Computed values

[r2SCAN] Ba2La2Ti4H3O9 (space group P6_3/mmc): highest magnetic moment on any atom = 0.46 Bohr magnetons, net magnetization = 0.05 T, magnitude of the spin polarisation of the Fermi-level density of states = 76 %
[r²SCAN+U] MgNi2CoO6 (space group R3): highest magnetic moment on any atom = 1.62 Bohr magnetons, net magnetization = 0.00 T, E(lowest non-FM order) − E(FM) = -22 meV per magnetic atom
[r²SCAN+rVV10] TiWS4 (space group Cm) (remark: the magnetic order is undecided): highest magnetic moment on any atom = 0.25 Bohr magnetons, net magnetization = 0.00 T, magnitude of the spin polarisation of the Fermi-level density of states = 0.00 %, E(lowest non-FM order) − E(FM) = -1 meV per magnetic atom
[r2SCAN] MnCo2B2 (space group Cmmm) (remark: the magnetic order is undecided): highest magnetic moment on any atom = 3.62 Bohr magnetons, net magnetization = 0.00 T, magnitude of the spin polarisation of the Fermi-level density of states = 0.00 %, E(lowest non-FM order) − E(FM) = -2 meV per magnetic atom